DFT results

compound & space group & theory & result \\
\hline
monoclinic cobalt diantimonide & - & r²SCAN & imaginary part of the interband dielectric function at 0.5 eV 3.9; imaginary part of the interband dielectric function at 0.75 eV 16; imaginary part of the interband dielectric function at 1 eV 19; imaginary part of the interband dielectric function at 1.25 eV 20; imaginary part of the interband dielectric function at 1.5 eV 19; imaginary part of the interband dielectric function at 2 eV 27 \\
CrTa2Se6 & C2/m & r2SCAN+rVV10 & average atomic basin volume of chromium from Bader analysis 10.3 Å3; average atomic basin volume of tantalum from Bader analysis 13.3 Å3; average atomic basin volume of selenium from Bader analysis 27.9 Å3 \\